Calculated properties

| formula | theory | remark | 0 K thermochemical threshold energy [eV] |
|---|---|---|---|
| dissociative attachment process e + BH₂(NCO) → H + BH(NCO)⁻ in the gas phase | B2GP-PLYP-D3(BJ)//ωB97X-D3(BJ) | not checked against measurements; a ground state's spin is unsure | 3.77 |